{"compound": "alpha-Al2O3", "system": "complex of C incorporated on the O sublattice and La incorporated on the Al sublattice, charge 0, atom: C with 1 O at 1.71 Å, 3 Al at 1.90 to 1.98 Å and 1 La at 2.19 Å, part of the defect", "method": "HSE06 ΔSCF on r²SCAN geometries", "remark": "such values missed their lab check", "C 1s core-level shift with respect to C_Al in the +1 charge state [eV]": -9.39}
{"compound": "reaction MoCp(CO)2(NO)* → MoCp(CO)(NO)* + CO* on Mo(321) precovered with 10.8 H per nm²", "system": "surface cell area 1.67 nm²", "method": "optB88-vdW//rev-vdW-DF2", "remark": "the same calculation in rev-vdW-DF2 missed its lab check on clean surfaces' barriers", "apparent activation barrier, referenced to the gas-phase reactant [eV]": -3.90, "change in apparent activation energy relative to the clean surface, both measured from the gas phase [eV]": 1.68}
{"compound": "GaN", "system": "interstitial Ir atom, charge +2, spin 1/2, about Cs symmetry, nucleus: Ga with 4 N at 1.90 to 1.92 Å, 3.49 Å from the atom with the most spin", "method": "DD-PBE0 on HSE06 geometries", "remark": "this charge is never the stable one", "⁶⁹Ga quadrupole coupling constant [MHz]": 25.9, "Voronoi spin population of the atom [electrons]": 0.012}
{"compound": "one adsorbed Au atom on an Rh(110) substrate", "method": "PBEsol", "closest Rh separation at the energetically most favourable adsorption site [angstrom]": 2.68, "adatom height at the lowest-energy site, relative to the outermost atom of the clean surface [angstrom]": 1.41, "Bader charge at the lowest-energy site [e]": -0.25, "absolute Hirshfeld spin moment of the adatom at its most stable site [Bohr magnetons]": 0.00}
{"compound": "ordered Hf0.5Zr0.5O2", "space_group": "Pc, no. 7", "system": "complex of W incorporated on the Hf sublattice and Y incorporated on the Hf sublattice, polar orthorhombic phase, Hf and Zr in alternate (001) planes, charge 0, spin 1/2, about C1 symmetry, nucleus: Zr with 7 O at 2.03 to 2.27 Å, 3.49 Å from the atom with the most spin", "method": "HSE06", "remark": "hardly checked against measurements for such a metal; the isotropic part is numerically unsure by about 3 MHz; the isotropic part lacks core polarization", "⁹¹Zr Fermi contact term A_iso [MHz]": -8.00}
{"compound": "1T-HfS2", "space_group": "P-3m1, no. 164", "system": "interstitial Ru atom", "method": "r²SCAN+rVV10", "remark": "the spin is unsure; a lower state may be missing", "local magnetic moment on the Ru atom in charge state 0, within its PAW sphere [Bohr magnetons]": 1.51, "local magnetic moment on the Ru atom in charge state -1, within its PAW sphere [Bohr magnetons]": 0.90}
{"compound": "Si(100)-(2×1) surface with one NH2 and one H per dimer (all NH2 on the same side of the dimer row)", "system": "etch step (*Si)2(*SiH)Si(NH2) + HF(g) → (*Si)(*SiH)SiF(NH2) + *SiH (HF breaking the Si-Si back bond), 1.18 nm² surface cell", "method": "RPBE//r²SCAN+rVV10", "remark": "r2SCAN+rVV10 missed its lab check on barriers", "energy barrier from the adsorbed reactants to the transition state [eV]": 1.87, "energy of the transition state with respect to the infinitely separated reactants [eV]": 1.37, "activation energy of the reverse reaction [eV]": 1.56}
{"compound": "unsupported (101) slab of rutile TiO2 (space group P42/mnm) containing 6 cation layers", "system": "2×1 slab, both faces treated alike, 1 × (2 N substituting 3 O) per face, per 50 Å² cell", "method": "r²SCAN+rVV10", "remark": "not checked against measurements; the k-mesh can miss a band edge", "EA (bulk band edge, mean of both faces) [eV]": 5.20}
{"compound": "reaction H2* + Cl* → HCl* + H* on Si-terminated NiSi2(111) precovered with 9.5 Cl per nm²", "system": "surface cell area 1.15 nm²", "method": "harmonic transition-state theory on rev-vdW-DF2", "remark": "this method missed its lab check on clean surfaces' barriers; the surface itself rearranges; the barrier may be too high, as the path starts above the reactants' lowest state; the layer rearranges into a higher form than its reference, and a lower one may exist; DFT didn't follow the whole path", "log10 of the forward rate constant in site⁻¹ s⁻¹ at 200 °C and unit coverages": -9.3, "log10 of the forward rate constant in site⁻¹ s⁻¹ at 300 °C and unit coverages": -5.9, "log10 of the forward rate constant in site⁻¹ s⁻¹ at 400 °C and unit coverages": -3.6, "common logarithm of the rate constant of the back reaction in s⁻¹ per site, at 300 °C and unit coverages": -4.6}
{"compound": "Hf0.5Zr0.5O2/SiO2 on Si(001)", "system": "O atom (bonded to 1 Si at 1.61 Å and 1 Zr at 1.97 Å with an angle of 125°; 5.1 Å from the defect's centre; 2.2 Å into the amorphous SiO2 from the SiO2/Hf0.5Zr0.5O2 interface nearest the channel's lower face) at interstitial H (charge -1; 1.8 Å into the amorphous SiO2 from the SiO2/Hf0.5Zr0.5O2 interface nearest the channel's lower face) in a stack", "method": "HSE06 ΔSCF", "remark": "atoms' shifts narrowly missed their lab check; one small model of the interface", "O 1s binding energy shift with respect to the same atom without the defect [eV]": -0.36}
{"compound": "O interstitial near the m-HfO2(001)/a-SiO2 interface", "system": "m-HfO2 side, d = 0.1 Å from interface 1, q = +2: bonded to 1 O, q = -2: bonded to 2 Si", "method": "TASK", "remark": "one site in one model; includes a wider rearrangement of the stack; not converged with the cell's size; its depth differs with its charge; the same calculation in HSE06 missed its lab check", "(-1/-2) charge transition level above the VBM of monoclinic HfO2 [eV]": 1.92}
{"compound": "hexagonal La2O3", "system": "complex of a vacancy on the O sublattice and an interstitial H atom, charge -3, spin 1, on the O site with 4 La at a mean 2.39 Å, about C3v symmetry", "method": "HSE06", "remark": "not fully relaxed", "combined contribution of all hydrogen atoms to the net spin magnetisation [electrons]": 0.04, "combined contribution of all lanthanum atoms to the net spin magnetisation [electrons]": 1.13, "combined contribution of all oxygen atoms to the net spin magnetisation [electrons]": 0.83}
{"compound": "dissociation of adsorbed AlH(CH3)2 into adsorbed AlH(CH3) and CH3 on mixed Al/Rh-terminated RhAl(110) precovered with 15.8 aluminum atoms per nm²", "system": "surface cell area 1.01 nm²", "method": "RPBE//rev-vdW-DF2", "remark": "the surface itself rearranges", "energy barrier for the surface reaction from the adsorbed initial state [eV]": 0.05, "apparent activation barrier, referenced to the gas-phase reactant [eV]": -0.79}
{"compound": "LiNbO3-type LiO3Ta", "system": "Co incorporated on the Ta sublattice", "method": "HSE06", "remark": "this charge state isn't settled", "dNN(Co–O) at q = +6 [angstrom]": 1.63, "cobalt displacement from the lattice site in the +6 charge state [angstrom]": 0.52}
{"compound": "cubic diamond (C)", "system": "complex of a Sn substitutional and a C vacancy, charge +1, spin 1/2, about C2h symmetry, nucleus: C with 4 C at 1.51 to 1.56 Å, 1.51 Å from the atom with the most spin, mean of 4 alike", "method": "DD-PBE0 on HSE06 geometries", "A_iso(¹³C) [MHz]": -8.12, "b(¹³C) (where A∥ = a + 2b) [MHz]": 1.52, "Voronoi spin population of the atom [electrons]": 0.004}
{"compound": "amorphous In-Ga-Zn oxide (In:Ga:Zn = 2:3:1)", "system": "O atom (neighbours Ga at 1.82 Å (which has 4 O), Zn at 1.94 Å (4 O), In at 2.08 Å (5 O)), defect-free, quenched sample 8, 1 eV broadening, energy scale calibrated to ZnO's measured peak", "method": "r²SCAN with half a core hole", "remark": "such values missed their lab check; a learned potential made the glass", "O K-edge absorption onset at a cross section of 0.25 Mb [eV]": 531.73, "O K-edge XAS intensity-weighted average energy (IWAE, 528–548 eV) [eV]": 539.09, "E_peak (O K-edge XAS, peak 1 of 4) [eV]": 536.0, "O K-edge absorption peak energy (2nd of 4 peaks) [eV]": 540.1, "O K-edge absorption peak energy (3rd of 4 peaks) [eV]": 542.6, "O K-edge XAS peak position (4th of 4 peaks) [eV]": 544.7}